{"formula": "Sb2Se3 (antimony selenide)", "sg": "P21/c, monoclinic", "case": "atomically thin sheet, 2 layers", "xc": "TM", "calculated Eg (direct) [eV]": 1.195, "measured": "bulk Sb2Se3 (Pnma): smallest direct gap = 1.22 eV"}
{"formula": "MnFe2Co", "case": "(11-20)-oriented film, about 7 Å thick, with Pd for the outermost Mn", "xc": "r²SCAN", "density of states within about 0.2 eV of the Fermi energy [states/eV per atom]": 0.872, "spin polarization around the Fermi energy [%]": -58.17, "largest on-site spin moment [μ_B]": 3.134}
{"formula": "SnTi3O7", "sg": "P21/m", "case": "Tl substituting for Sn, 1 in 4", "xc": "r²SCAN", "cell spin magnetic moment [μ_B]": 1, "largest on-site spin moment [μ_B]": 0.166}
{"formula": "BaMgAg", "sg": "I4/mmm", "case": "(100) surface, 11.8 Å film", "xc": "r²SCAN+SOC", "E_surf [J/m2]": 0.6}
{"formula": "NbW2Mo4", "sg": "I4mm", "case": "(100) surface, 4.7 Å film", "xc": "HSE06", "WF [eV]": 3.8}
{"formula": "Zr6GaO", "sg": "R-3, rhombohedral", "xc": "BEEF-vdW", "calculated electronic band gap [eV]": 0.0}
{"formula": "LiBi4Nb3O14", "sg": "C2/c, monoclinic", "case": "neutral bismuth vacancy (7-fold site), 44-atom cell", "xc": "r²SCAN+rVV10", "cell spin magnetic moment [μ_B]": 1, "largest on-site spin moment [μ_B]": 0.202}
{"formula": "CdCo2F6", "sg": "P-31m, trigonal", "case": "(10-10) slab, 17.9 Å film", "xc": "PBEsol", "remark": "doubtful: the cells may be in different spin or electronic states, so their differences needn't come from the stated change", "E_vac − E_VBM [eV]": 4.8}
{"formula": "Pd2Ag5", "sg": "C2/m, monoclinic", "case": "copper at the silver position (site 1 of 3), 1 in 20", "xc": "r²SCAN", "density of states within about 0.4 eV of the Fermi energy [states/eV per atom]": 0.263}
{"formula": "FeSi2", "sg": "Cmce", "case": "Os substituting for Fe (site 2 of 2), 1 in 8", "xc": "evGW0@PBEsol", "calculated maximum gap around the Fermi energy [eV]": 1.136, "calculated energy of the lowest unoccupied state relative to the highest occupied state [eV]": 1.136, "measured": "undoped FeSi2 (β, Cmce): band gap = 0.85 eV (direct)"}
{"formula": "VFeNiZn3", "sg": "I4/mmm", "xc": "PBEsol+SOC", "remark": "doubtful", "calculated electronic band gap [eV]": 0.0}
{"formula": "ZnGaAsS", "sg": "R3m, rhombohedral", "case": "(11-20) slab, 9.8 Å film", "xc": "SG4", "remark": "doubtful: it includes the strain energy of another functional's geometry", "E_surf [J/m2]": 0.5}
{"formula": "ZrCoGe", "sg": "P4/nmm, tetragonal", "case": "(100) slab, 13.3 Å film", "xc": "vdW-DF2", "density of states within about 0.2 eV of the Fermi energy [states/eV per atom]": 0.826}
{"formula": "tetragonal lead titanate", "case": "tin at the lead position, 1 in 8", "xc": "HSE06", "remark": "doubtful: it includes the strain energy of another functional's geometry", "energy of substitution [eV]": 0.2}
{"formula": "VSnO2", "sg": "R-3m, rhombohedral", "xc": "r²SCAN", "density of states within about 0.4 eV of the Fermi energy [states/eV per atom]": 0.423, "spin polarization around the Fermi energy [%]": 72.45, "largest on-site spin moment [μ_B]": 1.657}
{"formula": "ScZrRuIr", "sg": "F-43m, cubic", "xc": "optB88-vdW", "remark": "without LO-TO splitting", "highest Γ-point phonon frequency [cm^-1]": 257}